compound; space group; functional; remark; bulk over shear modulus; longitudinal sound speed [km/s]; transverse sound speed [km/s]; mean sound speed [km/s]; Debye temperature [K]; minimum lattice thermal conductivity [W/(m K)]
CaLaPdGa; Amm2; r2SCAN; metallic, and in good metals electrons carry most of the heat; 3.90; 3.46; 1.51; 1.71; 172; 0.41
Ba3FeSn2O9; P-3m1; r²SCAN+U; metallic, and in good metals electrons carry most of the heat; 1.81; 6.13; 3.46; 3.85; 480; 1.3